Zn8SSe7 (R3m), neutral zinc self-interstitial, 48-atom simulation cell, with respect to the elemental phases | r2SCAN meta-GGA | E_form: 3.12 eV